First-principles data

low-density non-crystalline InGaZnO4 (mass density 5.53 g/cm³), O atom (bonded to 1 In, 2 Ga and 1 Zn; 3.14 Å from the defect) at interstitial H (charge -1; as H on metal; nearest metals Zn at 1.7 Å, Ga at 1.8 Å, Zn at 2.2 Å, Ga at 2.9 Å and Ga at 3.1 Å)
functional: r²SCAN
remark: such values missed their lab check; a learned potential made the glass; usually not the lowest form at this charge
quadrupole coupling C_Q of ¹⁷O: 2.83 MHz
field-gradient asymmetry η: 0.82

bare Ru(0001), reaction C5H7O2* + H2 → Hacac + H* at a full inhibitor layer of acetylacetone (enol) (bound by Hacac → C5H7O2* + ½ H2; 2.5 per nm²), 1.57 nm² cell
functional: rev-vdW-DF2//r2SCAN+rVV10
remark: r2SCAN+rVV10 missed its lab check on layers' densities and losses; the adsorbed molecule has a nearly broken bond
activation barrier (from the adsorbed state): 0.30 eV

gas-phase reaction Ti(NiPr2)4 → TiH(NiPr2)3 + iPrN=CMe2
functional: transition-state theory on r2SCAN-D4//PBE0-D3(BJ)
remark: not checked against measurements
log10 of the high-pressure rate constant in s⁻¹ (200 °C): -7.0
log10 of the high-pressure rate constant in s⁻¹ (300 °C): -3.4
log10 of the high-pressure rate constant in s⁻¹ (400 °C): -0.8

a-Si3N4 with 4.3 NH2/nm² and 4.3 NH/nm², reaction Mo(CO)6 → Mo(CO)5* + CO at a full inhibitor layer of hexafluoroacetylacetone (enol) (bound by Hhfac + NH2* → C5HO2F6* + NH3; 1.7 per nm²), less one molecule per cell,, 1.16 nm² periodic slab, gas held at 10 Pa
functional: transition-state theory on optB88-vdW//r2SCAN+rVV10
remark: not checked against measurements; its edge-sharing tetrahedra may be unusually reactive; one patch of a glass that a learned potential made; the slab has a lower form; with estimated vibrations
log10 of the net rate per site in s⁻¹, ignoring competing reactions (150 °C): -9.6
log10 of the net rate per site in s⁻¹, ignoring competing reactions (250 °C): -7.8
log10 of the net rate per site in s⁻¹, ignoring competing reactions (350 °C): -6.6

Mo(s) formation from Mo(C6H6)2(g) and 6 CH3CH2OH(g) with 6 CH3CHO(g) and 6 C2H4(g) as by-products
functional: r2SCAN+rVV10//rev-vdW-DF2
remark: this method missed its lab check, putting depositions too far uphill
electronic reaction energy: 5.85 eV
reaction free energy with each gas at 1 bar (200 °C): 0.67 eV
reaction free energy with each gas at 1 bar (300 °C): -0.25 eV
reaction free energy with each gas at 1 bar (400 °C): -1.16 eV

Cu(111) under 1.5% of biaxial compression
functional: r2SCAN+rVV10
work function: 4.97 eV

elementary step CH3NH2* + * → CH2NH2* + H* on Rh(111)
functional: harmonic transition-state theory on rev-vdW-DF2
remark: this method missed its lab check on barriers
log10 of the forward rate constant in s⁻¹ (200 °C): 5.8
log10 of the forward rate constant in s⁻¹ (300 °C): 6.9
log10 of the forward rate constant in s⁻¹ (400 °C): 7.7
log10 of the backward rate constant in s⁻¹ (300 °C, per site at unit coverages): 5.7
log10 of the reaction probability per collision from the gas (300 °C): 0.0

diamond cubic Si (space group Fd-3m), Sn on Si's site next to a vacancy of Si, net spin 1 μB at charge -1 and 0 μB at charge -2
functional: DD-r2SCAN
remark: it has rearranged away from the named sites; such values missed their lab check
vertical emission energy if radiative (electron capture at charge -1): 0.14 eV
vertical photoionization energy (electron release from charge -2): 0.24 eV
vertical emission energy if radiative (hole capture at charge -2): 0.90 eV
vertical photoionization energy (hole release from charge -1): 1.00 eV

wurtzite-structure GaN containing 12.5 at.% strontium and 12.5 at.% germanium relative to total cations, fully relaxed, single Ga36Sr6Ge6N48 SQS, single domain
functional: LDA
remark: not checked against measurements
elastic constant C11: 275 GPa
elastic constant C12: 125 GPa
elastic constant C13: 99 GPa
elastic constant C33: 301 GPa
elastic constant C44: 72 GPa

monoclinic P21/c HfO2, polar-phase (111) in-plane lattice, ε∥ = -3%, this phase in its lowest-energy epitaxial orientation
functional: r2SCAN+rVV10
remark: the monoclinic phase is strongly distorted
mean Bader charge of Hf: 2.72 e
mean Bader charge of O: -1.36 e

W6 cluster on a (101)-oriented α-cristobalite SiO2 substrate with an areal density of 4.9 Si-CH3/nm², lowest-lying isomer found, unreacted with the support
functional: r2SCAN+rVV10
remark: this method missed its lab check; rests on an intact structure that is metastable against reacting with the surface
binding energy per atom against isolated adatoms (positive if bound): 4.14 eV
energy to detach one atom as an isolated adatom: 5.68 eV
energy per atom relative to the bulk metal: 3.89 eV
binding energy per atom against free atoms (positive if bound): 4.47 eV
energy to split into adsorbed clusters of 4 and 2 atoms: 7.67 eV
energy to split into adsorbed clusters of 3 and 3 atoms: 8.47 eV

amorphous multicomponent oxide with In, Ga and Zn cations in a mole ratio of 2:1:1, O atom (bonded to 3 In and 1 Zn; 2.98 Å from the defect) at interstitial H (charge -1; as H on metal; nearest metals In at 1.8 Å, Zn at 2.0 Å, In at 2.8 Å, In at 2.9 Å and Ga at 2.9 Å)
functional: r²SCAN
remark: such values missed their lab check; a learned potential made the glass; usually not the lowest form at this charge
quadrupole coupling C_Q of ¹⁷O: 2.68 MHz
field-gradient asymmetry η: 0.83

two-atom system of uncharged Mn and Co in free space, b = 0 trajectory on the lowest electronic state found, as a function of relative translational energy
functional: scalar-relativistic MP2
remark: not checked against measurements; less sure, as one determinant describes the pair poorly
distance of closest approach (at 1 eV): 1.931 Å

gaseous FeI2(CO)3, name: tricarbonyldiiodoiron
functional: binary-encounter-Bethe (BEB) theory on Hartree-Fock orbitals with an ωB97M-V threshold
remark: not checked against measurements; Hartree-Fock's electronic state may differ from DFT's; a ground state's spin is unsure
electron-impact ionization rate coefficient (Maxwellian electrons, kT = 2 eV): 1.2e-15 m³/s
electron-impact ionization rate coefficient (Maxwellian electrons, kT = 3 eV): 7.4e-15 m³/s
electron-impact ionization rate coefficient (Maxwellian electrons, kT = 5 eV): 3.8e-14 m³/s
electron-impact ionization rate coefficient (Maxwellian electrons, kT = 10 eV): 1.6e-13 m³/s

amorphous Al2O3 with 7.2 OH/nm², reaction MoCl5 → MoCl4* + Cl* at a full inhibitor layer of CF3C2H4SH (bound by CF3C2H4SH + OH* → C3H4SF3* + H2O; 2.7 per nm²), less one molecule per cell,, 1.11 nm² periodic slab, gas held at 10 Pa
functional: transition-state theory on rev-vdW-DF2//r2SCAN+rVV10
remark: not checked against measurements; a product has no bond to the surface, and might desorb; from a constrained structure, not a true saddle; one patch of a glass that a learned potential made; other bonds change too; the product can fall back, so it assumes a further step that takes 1 s; the slab has a lower form; with estimated vibrations
log10 of the net rate per site in s⁻¹, ignoring competing reactions (250 °C): -1.0
log10 of the net rate per site in s⁻¹, ignoring competing reactions (400 °C): -0.8
log10 of the net rate per site in s⁻¹, ignoring competing reactions (550 °C): -2.4

the reaction CH3CCH2* → CH3CCH* + H* on Al-terminated γ-TiAl(110)
functional: optB88-vdW//rev-vdW-DF2
remark: not checked against measurements
reaction energy (each species adsorbed separately): -0.75 eV

Al(C2H5)2(acac) adsorbed on Al/Ni-terminated NiAl(110), acac: acetylacetonate
functional: RPBE//rev-vdW-DF2
remark: the same calculation in rev-vdW-DF2 missed its lab check
adsorption energy (negative if bound): 1.31 eV
formation energy (against Al(s), CH4(g), H2O(g) and H2(g)): 9.03 eV

intermediate in the aqueous cleavage of the Sn-O bond of Sn(OH)3-OSn(OH)2CH3 (a cluster model of a tin-oxo resist) by HF2⁻, 3 further explicit waters, etchant at 1 mol/L, a path on which the metal first binds the new group; at this point: with the bond whole and a new group other than water on the metal
functional: B3LYP-D4/C-PCM
Sn-O distance (bond to the leaving group): 2.187 Å
Sn-F distance (new bond): 2.026 Å
angle between the new bond and the bond to the leaving group: 175 degrees

bare, unpassivated NiSi(010) (space group No. 62, Pnma setting, b shortest), surface Si atom (bonded to 4 Ni, and to N of the adsorbate; 0.2 Å above the adsorbate-free surface's top heavy atom) beside intact adsorbed N2O, adsorbate coverage of 0.89 per nm²
functional: r2SCAN on r2SCAN+rVV10 geometries
remark: the thin slab distorts; the surface is metastable, as it has a lower form; at best metastable, as a reacted form is lower; a bond of the surface opens
Bader charge of Si (ground state): 0.99 e
Bader charge of Si (with the core hole, counting its charge): 0.37 e

hydroxylated m-ZrO2(-111) slab carrying 4.5 bridging OH per nm², MoCl5 adsorbed on a full inhibitor layer of bis(dimethylamino)dimethylsilane (bound by SiMe2(NMe2)2 + H* → SiC4H12N* + C2H7N; 2.3 per nm²), less one molecule per cell,, 1.33 nm² periodic slab, gas held at 10 Pa
functional: transition-state theory on optB88-vdW//r2SCAN+rVV10
remark: not checked against measurements; with estimated vibrations
log10 of the equilibrium fractional coverage by the intact molecule, ignoring reactions (400 °C): 0.0